transition-state theory on optB88-vdW//r2SCAN+rVV10 gives the reaction O-H* + Hf(NMe2)4 → O-Hf(NMe2)3* + HNMe2 (Hf(NMe2)4 = tetrakis(dimethylamido)hafnium) at a full inhibitor layer of 1-hexyne (bound by BuCCH + OH* → C6H9* + H2O; 5.0 per nm²) on amorphous HfO$_{2}$ surface with an OH density of 6.7 nm⁻² (at a gas pressure of 10 Pa, in a 1.19 nm² simulation cell) (remark: not checked against measurements; from a constrained structure, not a true saddle; one patch of a glass that a learned potential made; the final products' energy is unknown; with estimated vibrations) a log10 of the net rate per site in s⁻¹, ignoring competing reactions (150 °C) of -61.6, a log10 of the net rate per site in s⁻¹, ignoring competing reactions (250 °C) of -50.9 and a log10 of the net rate per site in s⁻¹, ignoring competing reactions (350 °C) of -43.6.
transition-state theory on optB88-vdW//r2SCAN+rVV10 gives the reaction HfCl4 → HfCl3* + Cl* at a full inhibitor layer of acetone (bound by acetone → C3H5O* + ½ H2; 4.7 per nm²) on clean W(110) (at a gas pressure of 10 Pa, in a 1.48 nm² simulation cell) (remark: not checked against measurements; from a constrained structure, not a true saddle; the product can fall back, so it assumes a further step that takes 1 s; the top may be a constrained point on the way into the layer; with estimated vibrations) a log10 of the net rate per site in s⁻¹, ignoring competing reactions (150 °C) of -11.7, a log10 of the net rate per site in s⁻¹, ignoring competing reactions (250 °C) of -12.1 and a log10 of the net rate per site in s⁻¹, ignoring competing reactions (350 °C) of -12.4.
transition-state theory on rev-vdW-DF2//r2SCAN+rVV10 predicts that the reaction O-H* + Al(iBu)3 → O-Al(iBu)2* + isobutane (Al(iBu)3 = triisobutylaluminium) at a full inhibitor layer of (dimethylamino)trimethylsilane (bound by SiMe3(NMe2) + H* → SiC3H9* + C2H7N; 0.7 per nm²) on SiOCH model surface of methylated a-SiO$_{2}$ (2.8 Si-CH$_{3}$/nm², 1.4 OH/nm²) (at a gas pressure of 10 Pa, in a 1.45 nm² simulation cell) (remark: not checked against measurements; one patch of a glass that a learned potential made; the slab may have a lower form; with estimated vibrations) has a log10 of the net rate per site in s⁻¹, ignoring competing reactions (150 °C) of -12.4, a log10 of the net rate per site in s⁻¹, ignoring competing reactions (250 °C) of -10.8 and a log10 of the net rate per site in s⁻¹, ignoring competing reactions (350 °C) of -9.6.
r2SCAN+rVV10 predicts that the reaction Si2Cl6 → SiCl3* + SiCl3* at a full inhibitor layer of aniline (bound by aniline → C6H6N* + ½ H2; 4.5 per nm²) on clean TiN(100) (1.78 nm² supercell) (remark: other bonds change too; the inhibitors move aside, over an unknown barrier) has a Bader charge of the reacting Ti atom at the transition state of 1.83 e.
r2SCAN+rVV10 predicts that TiBr4 adsorbed on a full inhibitor layer of (dimethylamino)trimethylsilane (bound by SiMe3(NMe2) → SiC5H14N* + ½ H2; 1.9 per nm²) on clean Ru(0001) (1.57 nm² supercell) (remark: it binds more strongly between the inhibitors; the adsorbed precursor is ionized, so this holds only at about one per cell) has a shortest distance from the molecule's Br to the surface's Ru of 3.55 Å, a height of the precursor's Ti above the undisturbed layer's top heavy atom of 1.4 Å and a net Bader charge of the adsorbed molecule of -0.58 e.
r2SCAN+rVV10 gives tricarbonyl(1,3-cyclohexadiene)ruthenium adsorbed on a full inhibitor layer of butanethiol (bound by BuSH → C4H9S* + ½ H2; 6.1 per nm²), less one molecule per cell, on clean Cu(111) (1.48 nm² supercell) a shortest distance from the molecule's H to an inhibitor's H of 2.29 Å, a height of the precursor's Ru above the undisturbed layer's top heavy atom of 1.7 Å and a net Bader charge of the adsorbed molecule of -0.01 e.